Calculated properties

* Hf3ZrN (space group Pm-3m): r²SCAN C_abs/V of a small sphere in water (400–700 nm) 15 μm²/μm³, C_abs/V of a small sphere in water (700–1350 nm) 5.3 μm²/μm³